Calculated properties

crystal, space group, system, method, remark, result
EtOH adsorbed on bare RuO2(110), -, 0.85 intact molecules per nm², r²SCAN+rVV10, the slab's magnetism is unchecked; the slab's magnetism is probably much exaggerated, net Bader charge on the adsorbate 0.15 e; work function change on adsorption -0.74 eV; magnitude of the adsorbate's Hirshfeld spin moment 0.01 μB
Al2Ca, "Fd-3m, #227", Cl interstitial, r2SCAN meta-GGA, -, relaxation volume (192-site supercell) 30.2 Å³; distance from the defect atom to the nearest Al atom 2.28 Å; Bader charge of the Cl defect atom -1.18 e
Ti_Ta substitutional defect in amorphous TaN, -, averaged over sites, RPBE on r²SCAN geometries, not checked against measurements; a learned potential made the glass; sites were chosen for an easy hop of the host's atom, binding energy to a neighbouring Ta vacancy (positive if they attract) -0.06 eV; barrier to hop into a neighbouring Ta vacancy 1.00 eV; activation energy of the vacancy hop relative to Ta's own (barrier difference less binding) -0.45 eV
amorphous In-Ga-Zn oxide (In:Ga:Zn = 1:1:2), -, "Ga atom (bonded to 4 O; 3.20 Å from the defect) at interstitial H (charge -1; as a hydroxyl; nearest metals Zn at 2.4 Å, Ga at 2.6 Å, Ga at 2.7 Å, Zn at 3.0 Å and Ga at 3.0 Å)", LAK on r²SCAN geometries, "such values missed their lab check; a learned potential made the glass; metals trap two of the electrons, and in HSE06 such forms are almost never as stable as charge +1", quadrupole coupling C_Q of ⁷¹Ga 14.3 MHz
gallium antimonide, -, "Sn substitutional on Ga, q = +1, defect density 1×10²⁰ cm⁻³, without phonon-carrier scattering", PBEsol (partly with r²SCAN force constants) + T-matrix and Boltzmann transport, the same calculation in r2SCAN missed its lab check on dopants that give free carriers; the defect's scattering is probably a little low; the host's gap nearly or wholly closes in this functional, mean phonon-defect scattering rate (0.5 THz) 0.019 ns⁻¹; mean phonon-defect scattering rate (1 THz) 0.74 ns⁻¹; mean phonon-defect scattering rate (1.5 THz) 22 ns⁻¹; mean phonon-defect scattering rate (2 THz) 11 ns⁻¹; mean phonon-defect scattering rate (3 THz) 2.1 ns⁻¹
non-polar orthorhombic (Pbcn) HfO2 with Ti on 18.8% of the cation sites, -, "stress-free, one quasi-random Hf26Ti6O64 cell", r2SCAN meta-GGA, not checked against measurements, shortest edge of the pseudocubic cell 4.844 Å; middle edge of the pseudocubic cell 5.157 Å; longest edge of the pseudocubic cell 5.698 Å
aqueous-phase substitution reaction [Cu(H2O)4]⁺ + CH5N → [Cu(CH5N)(H2O)3]⁺ + H2O, -, "ligand, in any protonation state: methylamine", r²SCAN-D4/SMD//B3LYP-D4 with no outer waters, the same calculation in ωB97M-V/SMD missed its lab check; the method's mean absolute error on like measurements is 8.8 log units, log10 of the binding constant at 25 °C 7.9
interstitial La in a-C:H (36 at.% H), -, "charge state +1, averaged over the lowest-energy site in each cell", r2SCAN meta-GGA, the glass is a bond-switching model, Bader charge of La 1.82 e; net spin moment 0 μB